* W4Nb3 (space group I4/mmm): PET-OMat-S (machine-learned potential) elastic constant C44 59.02 GPa, Poisson's ratio (Hill average) 0.361, longitudinal speed of sound in a polycrystal 4.834 km/s, transverse speed of sound in a polycrystal 2.253 km/s, elastic Debye temperature 293.8 K
* trigonal AlGa3N2Sb2 (space group P3m1): MACE-MPA-0 (machine-learned potential) elastic constant C44 1.97 GPa, Poisson's ratio (Hill average) 0.394
* tetragonal Sr2SnO3F2 (space group P4/nmm): SevenNet-l3i5 (machine-learned potential) elastic constant C44 9.34 GPa, Poisson's ratio (Hill average) 0.372, longitudinal speed of sound in a polycrystal 4.790 km/s, transverse speed of sound in a polycrystal 2.159 km/s, elastic Debye temperature 288.5 K
* TaNb2Si2 (space group P4/mbm): PET-MAD-S 1.6 (machine-learned potential) elastic constant C44 97.62 GPa, Poisson's ratio (Hill average) 0.248, longitudinal speed of sound in a polycrystal 5.925 km/s, transverse speed of sound in a polycrystal 3.431 km/s, elastic Debye temperature 452.1 K
* YHfPt4Ga2 (space group P-6m2): PET-OMat-S (machine-learned potential) elastic constant C44 44.46 GPa, Poisson's ratio (Hill average) 0.346, longitudinal speed of sound in a polycrystal 3.980 km/s, transverse speed of sound in a polycrystal 1.930 km/s, elastic Debye temperature 245.4 K
* Sr4BaS5 (space group I4/mmm): PET-OMAD-S (machine-learned potential) elastic constant C44 21.76 GPa, Poisson's ratio (Hill average) 0.248, longitudinal speed of sound in a polycrystal 4.796 km/s, transverse speed of sound in a polycrystal 2.778 km/s, elastic Debye temperature 303.1 K
* tetragonal La5YAu4Ga2 (space group I4mm): PET-OMat-S (machine-learned potential) elastic constant C44 21.31 GPa, Poisson's ratio (Hill average) 0.329, longitudinal speed of sound in a polycrystal 3.223 km/s, transverse speed of sound in a polycrystal 1.627 km/s, elastic Debye temperature 182.4 K
* trigonal InGaSTe (space group P-3m1): PBEsol+D3 elastic constant C44 14.51 GPa, Poisson's ratio (Hill average) 0.272
* PtGe2 (space group Fm-3m): BEEF-vdW elastic constant C44 7.60 GPa, Poisson's ratio (Hill average) 0.453, longitudinal speed of sound in a polycrystal 3.411 km/s, transverse speed of sound in a polycrystal 1.005 km/s, elastic Debye temperature 127.6 K
* Mn4HgSTe4 (space group R3m): MACE-MPA-0 (machine-learned potential) (remark: not the ground state) elastic constant C44 10.36 GPa, Poisson's ratio (Hill average) 0.348, longitudinal speed of sound in a polycrystal 3.290 km/s, transverse speed of sound in a polycrystal 1.587 km/s, elastic Debye temperature 167.8 K
* tetragonal BaCdAl (space group I4/mmm): PET-OMAD-S (machine-learned potential) elastic constant C44 12.15 GPa, Poisson's ratio (Hill average) 0.241, longitudinal speed of sound in a polycrystal 3.087 km/s, transverse speed of sound in a polycrystal 1.803 km/s, elastic Debye temperature 191.9 K
* tetragonal Na2LiSbSe4 (space group I-4): GGA-PBEsol (remark: doubtful: it relaxed to a cell whose proportions differ from the given one's by over 8%) elastic constant C44 9.26 GPa